Calculated properties

ordered CdSe0.25Te0.75 (P3m1), +2% biaxial strain in the (0001) plane by PBE => hole mass (harmonic mean over directions) 0.135 m_e, energy relative to the unstrained cell 5.550 meV/atom, mean in-plane stress, positive in tension 1.237 GPa